DFT results

crystal  symmetry  method  average volume per atom [Å3/atom]
orthorhombic Al6AsSb5  #25  rMS-RPBEl  29